Calculated properties

formula	system	functional	min. B-Mo interatomic distance, d<sub>min</sub> [Å]	Bader charge on the boron solute [e]	Δδ<sub>n</sub> (normal expansion, relative to clean GB) [Å]
B at the Σ13 (510)[001] symmetric tilt grain boundary in bcc Mo	interstitial, 1.32 solute atoms per nm²	r²SCAN	2.33	-1.14	0.05